Calculated properties

formula & space group & case & theory & remark & result \\
\hline
HfTaO4 & P-4m2 & - & DFT-PBEsol & - & average DOS within approximately ±0.2 eV of the Fermi level 0.672 states/eV per atom \\
TiTaSi2 & R-3m & - & WC & - & average DOS within approximately ±0.2 eV of the Fermi level 0.626 states/eV per atom; mean carrier speed at the Fermi energy 3.939 10⁵ m/s \\
CuNiTi$_{2}$ & P2$_{1}$/m, no. 11 & uniaxial strain ∥ [001]: +1.5%, transverse dimensions constant & DFT-r2SCAN & - & average DOS within approximately ±0.2 eV of the Fermi level 0.633 states/eV per atom \\
Cd2SeTe & R-3m & - & DFT (LDA) & - & average DOS within approximately ±0.2 eV of the Fermi level 0.343 states/eV per atom; mean carrier speed at the Fermi energy 4.809 10⁵ m/s \\
NbGa2 & I4/mmm & at 9 GPa & DFT-PBEsol & - & average DOS within approximately ±0.2 eV of the Fermi level 0.790 states/eV per atom; mean carrier speed at the Fermi energy 4.108 10⁵ m/s \\
CoNiSi$_{2}$Ta$_{2}$ & R3m, no. 160 & shear strain of +1.12% between the [11$\bar{2}$0] and [1$\bar{1}$00] directions & DFT-PBEsol & - & average DOS within approximately ±0.2 eV of the Fermi level 0.508 states/eV per atom; energy relative to the unstrained structure 0.567 meV/atom; shear stress τ 1.143 GPa \\
PdFe & Pm-3m & - & DFT-PBE & not the ground state; doubtful & average DOS within approximately ±0.2 eV of the Fermi level 1.415 states/eV per atom; direction-averaged resistivity scaling figure of merit (ρ$_{0λ}$) 6.531 10⁻¹⁶ Ω m² \\
AuGaSe$_{2}$ & P3m1, no. 156 & - & DFT-PBE & - & average DOS within approximately ±0.2 eV of the Fermi level 0.245 states/eV per atom; mean carrier speed at the Fermi energy 3.694 10⁵ m/s \\